Q: What does LDA on r2SCAN+rVV10 geometries give for (Gd_Hf, V_O) defect pair at the 180° domain wall parallel to (010) in the polar orthorhombic Pca2₁ phase of HfO<sub>2</sub> (with the tetragonal pattern kept and the polar layers in register, charge +1, defect at (0, 0, 0) and (0.25, -0.25, 0.25) of the non-polar parent's cell, 3-fold O site, one defect per 53 Å² of wall, wall moving with oxygen staying in its cation tetrahedron) (remark: not checked against measurements)?
A: The barrier for the same area of wall without the defect is 0.191 eV.

Task: estimate the HSE06 on r2SCAN+rVV10 geometries result for an interstitial O at the 180° domain wall on (010) in polar orthorhombic (Pca21) HfO2 (with the tetragonal pattern kept and the polar layers in register, charge -2, defect at (0, 0, 0.5) of the non-polar parent's cell, one defect per 53 Å² of wall, wall moving with oxygen staying in its cation tetrahedron) (remark: not checked against measurements).
Answer: barrier for the same area of wall without the defect 0.254 eV

Task: estimate the r2SCAN+rVV10 result for H⁺ attached to O at the 180° (100) DW in polar o-phase ZrO<sub>2</sub> (Pca2_1) (with the tetragonal pattern kept and the polar layers in register, charge +1, defect at (0.25, 0.75, 0.25) of the non-polar parent's cell, 3-fold O site, one defect per 51 Å² of wall, wall moving with oxygen staying in its cation tetrahedron) (remark: not checked against measurements; depends on the cell's width).
Answer: barrier for the same area of wall without the defect 0.171 eV

Task: estimate the HSE06 on r2SCAN+rVV10 geometries result for Sr impurity replacing Hf at the 180° DW on (100) in the polar o-phase (Pca2_1) of HfO<sub>2</sub> (with the tetragonal pattern kept and the polar layers in register, charge -2, defect at (0, 0, 0) of the non-polar parent's cell, one defect per 51 Å² of wall, wall moving with oxygen staying in its cation tetrahedron) (remark: not checked against measurements; depends on the cell's width).
Answer: barrier for the same area of wall without the defect 0.337 eV

Q: What does r2SCAN+rVV10 give for La impurity replacing Hf at the 180° DW on (010) in the polar o-phase (Pca2_1) of HfO<sub>2</sub> (with the tetragonal pattern reversed and the polar layers in register, which is locally Pbca, charge -1, defect at (0, 0, 0) of the non-polar parent's cell, one defect per 53 Å² of wall, wall moving with oxygen crossing the cation plane) (remark: not checked against measurements)?
A: The barrier for the same area of wall without the defect is 0.826 eV.

Q: What does LDA on r2SCAN+rVV10 geometries give for V_O at the 180° (100) domain wall in orthorhombic Pca2_1 Hf<sub>0.5</sub>Zr<sub>0.5</sub>O<sub>2</sub> (with the tetragonal pattern reversed and the polar layers in register, cations ordered in planes that alternate along c, charge +1, defect at (0.25, 0.75, 0.25) of the non-polar parent's cell, 3-fold O site, one defect per 51 Å² of wall, wall moving with oxygen crossing the cation plane) (remark: not checked against measurements)?
A: The barrier for the same area of wall without the defect is 0.138 eV.

Task: estimate the HSE06 on r2SCAN+rVV10 geometries result for Si impurity replacing Hf at the 180° DW on (010) in the polar o-phase (Pca2_1) of HfO<sub>2</sub> (with the tetragonal pattern kept and the polar layers in register, charge 0, defect at (0, 0, 0) of the non-polar parent's cell, one defect per 53 Å² of wall, wall moving with oxygen staying in its cation tetrahedron) (remark: not checked against measurements).
Answer: barrier for the same area of wall without the defect 0.254 eV

Q: What does PBEsol on r2SCAN+rVV10 geometries give for Y impurity replacing Zr at the 180° DW on (100) in the polar o-phase (Pca2_1) of ZrO<sub>2</sub> (with the tetragonal pattern reversed and the polar layers in register, charge -1, defect at (0, 0, 0) of the non-polar parent's cell, one defect per 51 Å² of wall, wall moving with oxygen crossing the cation plane) (remark: not checked against measurements)?
A: The barrier for the same area of wall without the defect is 0.086 eV.